Task: estimate the r²SCAN result for LaSc2Zr (Pmmm).
Answer: width of hyperbolic range 0.00 eV and mean interband ε2 from 800 to 2500 nm 43

Task: estimate the r²SCAN result for tetragonal Ti$_3$Al (trititanium aluminide) (I4/mmm).
Answer: unscreened plasma energy of free electrons 2.36 eV, lowest plasmon 16.43 eV, plasmonic quality −ε1/ε2 at 633 nm 0.01, sunlight absorbed by an opaque piece 41 %, daylight through a 10 nm film 19 % and mean interband ε2 from 800 to 2500 nm 42

Q: What does r²SCAN give for tetragonal TbPdSb$_2$ (P4/nmm)?
A: The interband ε2 (0.5 eV) is 100, the interband ε2 (0.75 eV) is 48, the interband ε2 (1 eV) is 35, the interband ε2 (1.25 eV) is 25, the interband ε2 (1.5 eV) is 15 and the interband ε2 (2 eV) is 9.0.

Q: What does r²SCAN give for tetragonal La$_2$YAg (I4/mmm)?
A: The bulk modulus is 37 GPa.

Q: What does r²SCAN give for monoclinic La$_2$Zn$_2$Ga (C2/m)?
A: The states at the Fermi level is 0.56 per eV per atom.

Q: What does r²SCAN+U give for BaVAs2O8 (P21/c)?
A: The field gradient Vzz (Ba) is 9.24 ×10²¹ V/m², the field gradient's asymmetry (Ba) is 0.41, the quadrupole coupling size (Ba) is 52.7 MHz, the highest NQR line (Ba) is 27.1 MHz, the field gradient Vzz (V) is 7.78 ×10²¹ V/m² and the field gradient's asymmetry (V) is 0.18.

Q: What does r²SCAN give for tetragonal TiTaPt$_2$ (P4/mmm)?
A: The magnetisation is 0.13 T and the spin polarisation at Fermi level is 12 %.

Q: What does r²SCAN give for tetragonal ScPt$_8$ (I4/mmm)?
A: The reflectance (450 nm) is 57 %, the reflectance (550 nm) is 62 %, the reflectance (633 nm) is 67 % and the reflectance (650 nm) is 67 %.

Q: What does r²SCAN give for tetragonal Pb$_2$ZrTiO$_6$ (PZT 50/50) (P4mm)?
A: The electrons per atom (filled shells, Pb 6s) is 1.8, the band centre from the valence band top (filled shells, Pb 6s) is -5.64 eV, the electrons per atom (filled shells, Pb 6p) is 0.9, the band centre from the valence band top (filled shells, Pb 6p) is -3.30 eV, the electrons per atom (filled shells, Zr 4d) is 1.8 and the band centre from the valence band top (filled shells, Zr 4d) is -3.51 eV.

Task: estimate the r²SCAN+U result for GdCrO3 (Pnma).
Answer: shear modulus 102 GPa, Young's modulus 262 GPa, Poisson ratio 0.28, density 7.63 g/cm³, hydrostatic bulk modulus 203 GPa and universal anisotropy index 0.17
Measurements on GdCrO3 (Pnma) find a density of 7.662 g/cm³ (perovskite, from unit-cell volume).

Task: estimate the HSE06 result for rhombohedral Ta$_3$Sb(PO$_4$)$_6$ (R3).
Answer: calculated band gap 3.58 eV

Task: estimate the r²SCAN+rVV10 result for La4Sb2PSe (P2/m).
Answer: plasma frequency 3.15 eV, rms Fermi velocity 6.45 ×10⁵ m/s, resistivity times mean free path 32.1 ×10⁻¹⁶ Ω m², lowest plasma frequency 3.10 eV, highest plasma frequency 3.19 eV and resistivity times mean free path along best axis 31.4 ×10⁻¹⁶ Ω m²